{"compound": "isolated neutral Fe–Ge atom pair", "system": "lowest electronic state found, head-on collision, by centre-of-mass energy", "method": "scalar-relativistic Hartree-Fock", "remark": "not checked against measurements", "closest-approach distance at 1 eV [angstrom]": 1.970, "closest-approach distance at 3 eV [angstrom]": 1.810, "closest-approach distance at 10 eV [angstrom]": 1.555, "closest-approach distance at 30 eV [angstrom]": 1.280, "closest-approach distance at 100 eV [angstrom]": 1.009, "closest-approach distance at 300 eV [angstrom]": 0.776}
{"compound": "isolated neutral Mg–Tl atom pair", "system": "lowest electronic state found, head-on collision, by centre-of-mass energy", "method": "scalar-relativistic r2SCAN", "remark": "not checked against measurements; lacks spin-orbit coupling, which matters here", "closest-approach distance at 1 eV [angstrom]": 2.196, "closest-approach distance at 3 eV [angstrom]": 1.972, "closest-approach distance at 10 eV [angstrom]": 1.647, "closest-approach distance at 30 eV [angstrom]": 1.348, "closest-approach distance at 100 eV [angstrom]": 1.055, "closest-approach distance at 300 eV [angstrom]": 0.805}
{"compound": "isolated neutral Sc–Ta atom pair", "system": "lowest electronic state found, head-on collision, by centre-of-mass energy", "method": "scalar-relativistic LDA", "remark": "not checked against measurements; lacks spin-orbit coupling, which matters here", "closest-approach distance at 1 eV [angstrom]": 1.657, "closest-approach distance at 3 eV [angstrom]": 1.596, "closest-approach distance at 10 eV [angstrom]": 1.469, "closest-approach distance at 30 eV [angstrom]": 1.294, "closest-approach distance at 100 eV [angstrom]": 1.053}
{"compound": "isolated neutral O–Ir atom pair", "system": "lowest electronic state found, head-on collision, by centre-of-mass energy", "method": "scalar-relativistic MP2", "remark": "not checked against measurements; lacks spin-orbit coupling, which matters here", "closest-approach distance at 1 eV [angstrom]": 1.318, "closest-approach distance at 3 eV [angstrom]": 1.284, "closest-approach distance at 10 eV [angstrom]": 1.200, "closest-approach distance at 30 eV [angstrom]": 1.066, "closest-approach distance at 100 eV [angstrom]": 0.870}
{"compound": "an isolated pair of neutral He and Ge atoms", "system": "lowest electronic state found, head-on collision, by centre-of-mass energy", "method": "scalar-relativistic PBE0", "remark": "not checked against measurements", "closest-approach distance at 1000 eV [angstrom]": 0.2293, "closest-approach distance at 3000 eV [angstrom]": 0.1299}
{"compound": "an isolated pair of neutral O and Pb atoms", "system": "lowest electronic state found, head-on collision, by centre-of-mass energy", "method": "scalar-relativistic r2SCAN", "remark": "not checked against measurements", "closest-approach distance at 300 eV [angstrom]": 0.724, "closest-approach distance at 1000 eV [angstrom]": 0.507, "closest-approach distance at 3000 eV [angstrom]": 0.3407}
{"compound": "isolated neutral Sb–I atom pair", "system": "lowest electronic state found, head-on collision, by centre-of-mass energy", "method": "scalar-relativistic Hartree-Fock", "remark": "not checked against measurements", "closest-approach distance at 1 eV [angstrom]": 2.241, "closest-approach distance at 3 eV [angstrom]": 2.119, "closest-approach distance at 10 eV [angstrom]": 1.890, "closest-approach distance at 30 eV [angstrom]": 1.619, "closest-approach distance at 100 eV [angstrom]": 1.291, "closest-approach distance at 300 eV [angstrom]": 1.018}
{"compound": "isolated neutral C–Cu atom pair", "system": "lowest electronic state found, head-on collision, by centre-of-mass energy", "method": "scalar-relativistic LDA", "remark": "not checked against measurements", "closest-approach distance at 1000 eV [angstrom]": 0.3467, "closest-approach distance at 3000 eV [angstrom]": 0.2142}